DFT results

formula  case  theory  remark  Et − Ev (+1/0), 4H-SiC [eV]
an O vacancy with added H near the interface of SiO2 on the polar faces of 4H-SiC  3.1 Å into the amorphous SiO2 from interface 1, the Si face, (0001), of 4H-SiC against SiO2  HSE  one site in one model; this method missed its lab check  2.56